Formula  Case  Theory  Remark  Core-level C 1s binding-energy shift (relative to C bonded to 3 H and C in gaseous Zr(NEtMe)4) [eV]
α-cristobalite SiO<sub>2</sub>(101) slab with single (Q3) silanols at a coverage of 4.9 nm⁻²  C atom (in C6H17N2OZr; bonded to 3 H and C; one of 2 alike) of the adsorbed product of the step O-Zr(NEtMe)3* + H2O → O-Zr(NEtMe)2(OH)* + HNEtMe (earlier: Zr(NEtMe)4 binds at O-H and loses NEtMe as HNEtMe), coverage 0.61 per nm²  HSE06 ΔSCF on r2SCAN+rVV10 geometries  not checked against measurements; the product may have lower forms  -0.38